Formula, System, Theory, Remark, Result
interstitial B at the coincidence interface of C54 TiSi2(001) with bcc Ta(110), "one impurity atom per 1.18 nm², supercell of 6:15 surface unit cells, 10.7° in-plane rotation, 1.6% and 0.2% strain applied to tantalum, indexed with a < b < c", GGA-PBEsol, "the same calculation in r2SCAN missed its lab check; an idealized interface, with no sites tried inside the Ta; the conductor would break within itself first", "effect of solute on work of separation, per solute atom, Rice-Wang (positive = cohesion-enhancing, negative = embrittling), Ta-side fracture surface carrying the solute 0.24 eV"
Ta at the Σ5 (210)[001] symmetric tilt grain boundary in bcc Mo, one solute atom per 0.89 nm², GGA-PBEsol, only its sign in r2SCAN was checked against measurements, "free-surface minus interface segregation energy per solute atom (Rice-Wang, negative = embrittling), with the most stable site on either fracture surface 0.12 eV"
As substituting for Si at the coincidence interface of Si-terminated CoSi2(111) with two sheets of graphene, "one solute atom in 1.10 nm², cells matched 3:7 at the surfaces, in-plane twist 10.9°, graphene strains 0.1% and 0.1%", r2SCAN+rVV10, "the same calculation in r2SCAN missed its lab check; an idealized interface, with no sites tried inside the graphene", "Δ(2γ_int) per solute atom in the Rice-Wang model, solute on the CoSi2 fracture surface (negative = embrittling) -0.02 eV; ΔW_sep (solute on the CoSi2 fracture surface) 0.00 J m-2"
Si at the coincidence interface of Rh(111) with Ta-terminated WC-type TaN(0001), "one solute atom per 1.00 nm², matched at 16:13 surface cells, rotated by 13.9°, TaN strained by 1.5% and 1.5%", GGA-PBEsol, "the same calculation in r2SCAN missed its lab check; an idealized interface, with no sites tried inside the TaN; the conductor would break within itself first", "Δ(2γ_int) per solute atom in the Rice-Wang model, solute on the TaN fracture surface (negative = embrittling) 0.75 eV"
O solute at the Σ13 (31-40)/[0001] symmetrical tilt grain boundary of hcp Ru, Γ = 1/0.83 atoms/nm², r²SCAN, only its sign was checked against measurements; the host has moments that may be an artifact, "Rice-Wang change in work of separation per solute atom, solute left in its as-cleaved position (negative if embrittling) -2.21 eV; areal change in separation energy caused by the solute, with no solute rearrangement to other sites on the fracture surface -0.43 J m-2"
O interstitial solute at the Sigma 3 (112) symmetric tilt grain boundary with [1-10] tilt axis in CsCl-type IrAl, Γ = 1/0.88 atoms/nm², RPBE, not checked against measurements, "free-surface minus interface segregation energy per solute atom (Rice-Wang, negative = embrittling), with the most stable site on either fracture surface -1.94 eV"
interstitial B solute at the symmetric tilt grain boundary of C11b MoSi2 with boundary plane (103) and tilt axis [010], Γ = 1/0.99 atoms/nm², GGA-PBEsol, not checked against measurements, "Rice-Wang change in work of separation per solute atom, solute left in its as-cleaved position (negative if embrittling) -1.55 eV"
Rh (fcc) sigma-3 (112)[1-10] symmetric tilt grain boundary containing Ta, Γ = 1/0.71 atoms/nm², r²SCAN, only its sign was checked against measurements, "free-surface minus interface segregation energy per solute atom (Rice-Wang, negative = embrittling), with the most stable site on either fracture surface -0.38 eV; change in work of separation per unit area (solute at its most stable site on either fracture surface) -0.09 J m-2"
C segregated to the coincidence interface between Cu(111) and Al-terminated wurtzite AlN(0001), "interfacial solute density of one atom per 0.72 nm², 13:9 surface cells in coincidence at 13.9°, AlN side strained by -2.2% and -2.2%", GGA-PBEsol, "the same calculation in r2SCAN missed its lab check; an idealized interface, with no sites tried inside the AlN; the conductor would break within itself first; includes a transfer of charge that parted faces wouldn't have", "Δ(2γ_int) per solute atom in the Rice-Wang model, solute on the AlN fracture surface (negative = embrittling) -1.08 eV"
interstitial C at the Σ7 (321)[-111] symmetric tilt grain boundary in CsCl-type NiAl, Γ = 1/0.92 atoms/nm², r²SCAN, not checked against measurements, "free-surface minus interface segregation energy per solute atom (Rice-Wang, negative = embrittling), with the most stable site on either fracture surface 0.20 eV; change in work of separation per unit area (solute at its most stable site on either fracture surface) 0.03 J m-2; E(solute at its most stable site on either fracture surface) − E(solute on an interstitial site in bulk NiAl) -1.63 eV"
C at the [-111] Σ13 (431) symmetric tilt grain boundary in fcc Cu, Γ = 1/0.98 atoms/nm², r²SCAN, only its sign was checked against measurements, "Rice-Wang change in work of separation per solute atom, solute left in its as-cleaved position (negative if embrittling) 0.33 eV; areal change in separation energy caused by the solute, with no solute rearrangement to other sites on the fracture surface 0.05 J m-2"
interstitial B at the RuAl(110)/Ti-terminated TiN(111) interface, "interfacial solute density of one atom per 1.64 nm², 13:21 surface cells in coincidence at 11.3°, TiN side strained by 1.7% and -1.2%", GGA-PBEsol, "the same calculation in r2SCAN missed its lab check; an idealized interface, with no sites tried inside the TiN; the conductor would break within itself first", "Δ(2γ_int) per solute atom in the Rice-Wang model, solute on the RuAl fracture surface (negative = embrittling) -0.04 eV"